Computed values

With DFT (PBEsol), we obtain for Mg₃PbSSe₂Te [Cm] a low-frequency dielectric constant of 10.7. With mBJ, we obtain for AlGa₃Sb₄ [Amm2] (uniaxial [001] strain of +2.4%) a calculated Eg of 0.78 eV. With PBE0, we obtain for SSe₂TeZn₄ [Pmm2] a calculated Eg of 2.66 eV. Calculations on AgScSnO4 [I-4] with HSE06 hybrid DFT yield a heat of formation of -1.85 eV per atom. Calculations on CaSc₂Se₄ [I422] with optB88-vdW yield a mh* (harmonic average over directions) of 0.934 m_e. With PET-MAD-S 1.6 (machine-learned potential), we obtain for IrPZr [P6̄2m] a lowest Γ-point phonon frequency excluding acoustic modes (imaginary reported as negative) of 79.19 1/cm. With DFT (PBEsol), we obtain for CoCu₂Se₄Si [I4̄2m] (remark: not the ground state; without LO-TO splitting) a highest-frequency Γ mode without LO–TO splitting of 363 1/cm. With DFT-LDA, we obtain for CdZnS2 [P3m1] (remark: doubtful: it includes the strain energy of another functional's geometry) an energy per atom referenced to the P63mc structure of 1.82 meV per atom.